* Al$_3$As$_2$P (Imm2), neutral V$_\text{As}$ center, supercell size: 30 atoms: r²SCAN+rVV10 calculated max. energy gap near E$_F$ 0.794 eV, calculated HOMO-LUMO gap 0.326 eV
* InP (Imm2), Se$_\text{P}$ center, -1.2% biaxial strain in the (110) plane, 1/16 doping: PBE (remark: doubtful) ΔE$_{sub}$ 0.3 eV
* In2AlPAs2 (Cm), (010) surface, 4.1 Å film: HSE06@PBE calculated VBM–CBM gap 2.4 eV
* (101)-oriented Ba$_3$In$_2$O$_6$ surface (I4/mmm), 8.2 Å thin film: PBEsol EA 3.5 eV
* GeSn (P6$_3$mc), As$_\text{Ge}$ center, 1/18 substitution: r2SCAN (remark: doubtful) D(E) averaged from about 0.4 eV below to about 0.4 eV above E$_F$ 0.126 states/eV per atom
* As2Se3 (P21/c), sheet, 1 layer: LDA IP 5.5 eV
* (11-20)-oriented 9R-SZn surface, 7.5 Å thin film: HSE06 calculated VBM–CBM gap 4.0 eV [experiment: bulk SZn (phase not stated): band gap 3.54 eV (bulk)]
* C2GeSi5 (Cm), (010) surface, 14.2 Å film: PBE avg. NN distance r$_{NN}$ 1.901 Å, height difference between the highest and lowest nuclei in the film 13.27 Å, minimum atomic pair distance r$_{min}$ 1.541 Å
* MgNa$_2$Pb (P6$_3$/mmc), neutral Pb$_\text{i}$ center, supercell size: 32 atoms: r2SCAN maximum atomic displacement in the host lattice 0.398 Å
* Se$_3$TeW$_2$ (Pmn2$_1$), two-dimensional crystal, layer count 1: LDA hole effective mass (harmonic mean over directions) 0.410 m_0
* Na$_2$NbO$_6$Ta (C2): PBE (remark: doubtful) effective mass of electrons 2.51 m_0
* (010)-oriented GeSi$_5$ surface (Imm2), H-terminated 5.8 Å slab: PBE0@PBE IP 5.4 eV
* (100)-oriented CGeSi$_2$ surface (Pmn2$_1$), 6.7 Å thin film: PBE EA 4.6 eV
* (110)-oriented GeIrNiSi surface (Pmm2), 4.5 Å thin film: r2SCAN work function Φ 5.0 eV
* (110)-oriented CuAu-type BiLi surface, 14.1 Å thin film: CHGNet 0.3.0 (machine-learned potential) surface energy 0.1 J/m2
* BaCa$_3$O$_{12}$Ti$_4$ (Im-3m): PBE0 calculated VBM–CBM gap 4.0 eV
* Li$_3$N (P6/mmm), Pt$_\text{Li}$ center (2-fold site), +1% biaxial strain in the (0001) plane, 1/24 doping: HSE06 (remark: doubtful) calculated max. energy gap near E$_F$ 0.681 eV [experiment: undoped Li3N (P6/mmm): band gap 2.2 eV (300 K)]
* (110)-oriented zinc blende GeSi surface, H-terminated 7.8 Å slab: revTPSS IP 4.7 eV
* (100)-oriented theta-Al$_2$O$_3$ surface (C2/m), 22.9 Å thin film: PBEsol avg. NN distance r$_{NN}$ 1.798 Å, height difference between the highest and lowest nuclei in the film 21.17 Å, minimum atomic pair distance r$_{min}$ 1.759 Å
* As4P3I3 (Cm), sheet, 4 layers: PBE+D3(BJ) energy of cleavage 0.4 J/m2
* Ca$_3$F$_8$Pb (Cmmm), O$_\text{F}$ center (next to 3 Ca, 6 F and 1 Pb), 1/16 substitution: PBE cell parameter a 7.908 Å, unit-cell parameter b 11.28 Å, c 3.989 Å, average distance from the dopant site to its 10 nearest neighbors 2.662 Å, volume change per atom -0.730 %
* (100)-oriented C54 Si$_2$Ti surface, 7.2 Å thin film: r2SCAN (remark: doubtful: it includes the strain energy of another functional's geometry) surface energy 2.1 J/m2
* Hf$_3$N$_4$Ti (P-1), vanadium substituting for Hf (site 2 of 2), biaxial ε$_∥$ = +1.5% in (010) ({110} in cubic indices), 1/12 substitution: PBE (remark: doubtful) net spin magnetisation per cell 1.136 Bohr magnetons, maximum site-projected spin moment 1.206 Bohr magnetons
* (11-20)-oriented N$_2$SiZn surface (P3m1), 9.1 Å thin film: PBE calculated E$_g$ (direct) 1.118 eV
* CrOCl (Pmmn), sheet, 2 layers: rev-vdW-DF2 IP 5.8 eV
* NbTiO4 (I-4m2), (100) surface, 5.9 Å film: PBE total magnetic moment per atom 0.0 μB/atom
* SnSiO4 (P21212), (010) surface, 4.9 Å film: r²SCAN+rVV10 (remark: doubtful: it includes the strain energy of another functional's geometry) surface energy 1.1 J/m2
* CGeSi$_8$Sn$_2$ (Cm): PBE (remark: doubtful: it includes the strain energy of another functional's geometry) enthalpy of formation 0.3 eV per atom
* zinc blende GaN, neutral V$_\text{N}$ center, supercell of 32 atoms, under nitrogen-rich conditions: PBE energy of formation 3.6 eV
* Tl3NbSe4 (I-43m): LAK calculated VBM–CBM gap 2.5 eV
* (11-20)-oriented C$_2$SiTi surface (P3m1), 9.7 Å thin film: PBE IP 4.2 eV
* rock-salt MgS (Fm-3m), (001) surface, 7.8 Å film: r2SCAN EA 2.4 eV